We ran CCSD(T)//PBE0-D3(BJ) on the gas-phase reaction In(NMe2)3 + HF → InF(NMe2)2 + HNMe2 (remark: not checked against measurements) and found that its heat of reaction at 298 K (ΔH, negative if exothermic) is -60.2 kJ mol⁻¹.

We ran ωB97M-V//ωB97X-D3(BJ) on the gas-phase reaction Hf(CH3)2Cp2 + SiH3OH → Hf(OSiH3)(CH3)Cp2 + CH4 (second reactant: a molecular model of a lone silanol, in its smallest model; surface modeled: silica) (remark: not checked against measurements) and found that its heat of reaction ΔH at 298 K is -192.4 kJ mol⁻¹, its reaction Gibbs energy Δ_rG at 100 °C and 1 bar is -183.5 kJ mol⁻¹, its reaction Gibbs energy Δ_rG at 200 °C and 1 bar is -179.8 kJ mol⁻¹, its reaction Gibbs energy Δ_rG at 300 °C and 1 bar is -175.8 kJ mol⁻¹ and its reaction Gibbs energy Δ_rG at 400 °C and 1 bar is -171.5 kJ mol⁻¹.

We ran ωB97M(2)//PBE0-D3(BJ) on the gas-phase reaction NiCp(NO) → Ni(NO) + Cp (remark: not checked against measurements; far from the other functionals) and found that its ΔH_rxn at 298 K is 491.9 kJ mol⁻¹.

We ran PBE0-D3(BJ) on the gas-phase reaction Te(NEtMe)2 + NH3 → Te(NH2)(NEtMe) + HNEtMe (remark: not checked against measurements) and found that its heat of reaction at 298 K (ΔH, negative if exothermic) is 9.8 kJ mol⁻¹ and its reaction entropy at 298 K and 1 bar is 41 J/(mol K).

We ran PBE0-D3(BJ)//ωB97X-D3(BJ) on the gas-phase reaction HN(CH3)2 + SiH(OSiH3)3 → H2 + Si(OSiH3)3(N(CH3)2) (second reactant: a molecular model of a hydride; surface modeled: silica) (remark: not checked against measurements) and found that its heat of reaction ΔH at 298 K is -64.2 kJ mol⁻¹.

We ran ωB97M-V//ωB97X-D3(BJ) on the metathesis reaction Zn(CH3)2 + AlH3 → ZnH(CH3) + AlH2(CH3) in the gas phase (remark: not checked against measurements) and found that its heat of reaction ΔH at 298 K is -18.4 kJ mol⁻¹, its reaction Gibbs energy Δ_rG at 100 °C and 1 bar is -23.5 kJ mol⁻¹, its reaction Gibbs energy Δ_rG at 200 °C and 1 bar is -25.1 kJ mol⁻¹, its reaction Gibbs energy Δ_rG at 300 °C and 1 bar is -26.7 kJ mol⁻¹ and its reaction Gibbs energy Δ_rG at 400 °C and 1 bar is -28.3 kJ mol⁻¹.

We ran PW6B95-D3(BJ)//ωB97X-D3(BJ) on the gas-phase ligand-exchange pathway from Ir(acac)(CO)2 + SiCl4 to IrCl(CO)2 + SiCl3OC(CH3)(CHC(CH3)(O)) (acac: acetylacetonate) (remark: not checked against measurements) and found that its heat of reaction ΔH at 298 K is 100.0 kJ mol⁻¹.

We ran ωB97M-V//PBE0-D3(BJ) on the gas-phase reaction Ge(NEt2)2 → GeH(NEt2) + EtN=CHMe (remark: not checked against measurements) and found that its heat of reaction at 298 K (ΔH, negative if exothermic) is 112.0 kJ mol⁻¹, its Gibbs energy change on reaction at 298 K and 1 bar is 53 kJ mol⁻¹, its Gibbs energy change on reaction at 500 K and 1 bar is 11 kJ mol⁻¹ and its Gibbs energy change on reaction at 700 K and 1 bar is -32 kJ mol⁻¹.

When the gas-phase reaction Al(CH3)3 + Si(O)(OSiH3)2 → Al(OSi(CH3)(OSiH3)2)(CH3)2 (second reactant: a molecular model of a silanone, which is an Si=O; surface modeled: silica) is calculated with ωB97M-V//ωB97X-D3(BJ) (remark: not checked against measurements; the new group bends back onto the metal, which a surface may not allow), the heat of reaction ΔH at 298 K is -370.2 kJ mol⁻¹, the reaction Gibbs energy Δ_rG at 100 °C and 1 bar is -298.7 kJ mol⁻¹, the reaction Gibbs energy Δ_rG at 200 °C and 1 bar is -280.1 kJ mol⁻¹, the reaction Gibbs energy Δ_rG at 300 °C and 1 bar is -261.8 kJ mol⁻¹ and the reaction Gibbs energy Δ_rG at 400 °C and 1 bar is -243.8 kJ mol⁻¹.

When the reaction TiBr4(g) + Si2H6(g) → Ti(SiH3)Br3(g) + SiH3Br(g) is calculated with ωB97M-V//ωB97X-D3(BJ) (remark: not checked against measurements), the heat of reaction ΔH at 298 K is 55.3 kJ mol⁻¹, the reaction Gibbs energy Δ_rG at 100 °C and 1 bar is 48.7 kJ mol⁻¹, the reaction Gibbs energy Δ_rG at 200 °C and 1 bar is 47.2 kJ mol⁻¹, the reaction Gibbs energy Δ_rG at 300 °C and 1 bar is 45.7 kJ mol⁻¹ and the reaction Gibbs energy Δ_rG at 400 °C and 1 bar is 44.3 kJ mol⁻¹.

We ran ωB97M-V//PBE0-D3(BJ) on the gas-phase reaction Al(CH3)BrCl → AlCl + CH3Br (remark: not checked against measurements) and found that its ΔH_rxn at 298 K is 274.1 kJ mol⁻¹.

We ran CCSD(T)//PBE0-D3(BJ) on the gas-phase reaction Zn(NEtMe)2 + H2S → Zn(NEtMe)(SH) + HNEtMe (remark: not checked against measurements) and found that its heat of reaction at 298 K (ΔH, negative if exothermic) is -67.0 kJ mol⁻¹.

We ran ωB97M-V//PBE0-D3(BJ) on the gas-phase reaction Si5H12 + H2O → Si(SiH3)3(OH) + SiH4 (remark: not checked against measurements) and found that its heat of reaction at 298 K (ΔH, negative if exothermic) is -49.3 kJ mol⁻¹, its Gibbs energy change on reaction at 298 K and 1 bar is -52 kJ mol⁻¹, its Gibbs energy change on reaction at 500 K and 1 bar is -57 kJ mol⁻¹ and its Gibbs energy change on reaction at 700 K and 1 bar is -61 kJ mol⁻¹.

We ran r2SCAN-D4//PBE0-D3(BJ) on the gas-phase reaction SnMe(NMe2)3 + HF → SnMeF(NMe2)2 + HNMe2 (remark: not checked against measurements) and found that its heat of reaction at 298 K (ΔH, negative if exothermic) is -78.1 kJ mol⁻¹.

We ran PBE0-D3(BJ) on the gas-phase reaction Ta(NEt)Et3 → Ta(NEt)HEt2 + C2H4 (remark: not checked against measurements) and found that its heat of reaction at 298 K (ΔH, negative if exothermic) is 134.4 kJ mol⁻¹ and its reaction entropy at 298 K and 1 bar is 137 J/(mol K).

When the gas-phase reaction Ta(NtBu)(NMe2)3 + HF → Ta(NtBu)F(NMe2)2 + HNMe2 is calculated with r2SCAN-D4//PBE0-D3(BJ) (remark: not checked against measurements), the heat of reaction at 298 K (ΔH, negative if exothermic) is -95.0 kJ mol⁻¹.

When the gas-phase reaction ZnMe(tBu) → ZnHMe + Me2C=CH2 is calculated with ωB97M-V//PBE0-D3(BJ) (remark: not checked against measurements), the heat of reaction at 298 K (ΔH, negative if exothermic) is 65.6 kJ mol⁻¹, the Gibbs energy change on reaction at 298 K and 1 bar is 20 kJ mol⁻¹, the Gibbs energy change on reaction at 500 K and 1 bar is -13 kJ mol⁻¹ and the Gibbs energy change on reaction at 700 K and 1 bar is -46 kJ mol⁻¹.

We ran r2SCAN-D4//PBE0-D3(BJ) on the gas-phase reaction Si(nPr)(OMe)3 + HF → SiF(OMe)3 + C3H8 and found that its heat of reaction at 298 K (ΔH, negative if exothermic) is -156.7 kJ mol⁻¹.

When the gas-phase reaction Si(CH3)3(OC(CH3)(CHC(CH3)(O))) → Si(CH3)(OC(CH3)(CHC(CH3)(O))) + C2H6 is calculated with r2SCAN+rVV10//PBE0-D3(BJ) (remark: not checked against measurements), the ΔH_rxn at 298 K is 150.1 kJ mol⁻¹.

When the protonolysis reaction WF6(g) + HCl(g) → WClF5(g) + HF(g) is calculated with PBE0-D3(BJ)//ωB97X-D3(BJ) (remark: the same calculation in ωB97M-V missed its lab check on transition metals' reaction enthalpies), the heat of reaction ΔH at 298 K is 33.4 kJ mol⁻¹.

We ran RPBE//PBE0-D3(BJ) on the gas-phase reaction Mo(CH2CHCH2)Cp(CO)2 → Mo(CH2CHCH2)Cp(CO) + CO (remark: the same calculation in ωB97M-V missed its lab check; a ground state's spin is unsure) and found that its ΔH_rxn at 298 K is 191.9 kJ mol⁻¹.

When the gas-phase silylation Cu(P(CH3)3)(acac) + SiH4 → Cu(P(CH3)3)(SiH3) + Hacac (Hacac: acetylacetone (enol), acac: acetylacetonate) is calculated with PW6B95-D3(BJ)//ωB97X-D3(BJ) (remark: not checked against measurements), the heat of reaction ΔH at 298 K is 80.3 kJ mol⁻¹.

We ran ωB97M-V//ωB97X-D3(BJ) on the metathesis reaction IrCl(CO)3 + BH3 → IrH(CO)3 + BH2Cl in the gas phase (remark: not checked against measurements) and found that its heat of reaction ΔH at 298 K is -30.3 kJ mol⁻¹, its reaction Gibbs energy Δ_rG at 100 °C and 1 bar is -38.3 kJ mol⁻¹, its reaction Gibbs energy Δ_rG at 200 °C and 1 bar is -40.7 kJ mol⁻¹, its reaction Gibbs energy Δ_rG at 300 °C and 1 bar is -43.0 kJ mol⁻¹ and its reaction Gibbs energy Δ_rG at 400 °C and 1 bar is -45.4 kJ mol⁻¹.

When the gas-phase reaction VBr4 + NH3 → VBr3(NH2) + HBr is calculated with ωB97M-V//PBE0-D3(BJ) (remark: not checked against measurements), the heat of reaction at 298 K (ΔH, negative if exothermic) is 29.1 kJ mol⁻¹, the Gibbs energy change on reaction at 298 K and 1 bar is 23 kJ mol⁻¹, the Gibbs energy change on reaction at 500 K and 1 bar is 17 kJ mol⁻¹ and the Gibbs energy change on reaction at 700 K and 1 bar is 11 kJ mol⁻¹.